We ran rev-vdW-DF2 on the band of the antisymmetric C-H stretch of CH3 bonded to C (mixed with the antisymmetric C-H stretch of CH3 bonded to N; 8 modes per cell) at the reacting site after the step Hf(NEtMe)4 → Hf(NEtMe)3* + NEtMe* on adsorbate-free Si(100) with tilted dimers in a p(2×2) arrangement (computational cell 1.2 nm² in area) (remark: the product may have lower forms) and found that its harmonic wavenumber (intensity-weighted mean) is 2996 cm-1.

When the band of the O-H stretch of weakly hydrogen-bonded OH bonded to Si (2 modes per cell) at the reacting site after the step O-H* + Si(nPr)(OMe)3 → O-Si(nPr)(OMe)2* + MeOH on α-cristobalite SiO2(101) with 4.9 single silanols per nm² (1.6 nm² cell) is calculated with PBEsol (remark: such values missed their lab check in r2SCAN+rVV10; the product may have lower forms), the harmonic wavenumber (intensity-weighted mean) is 3555 cm-1.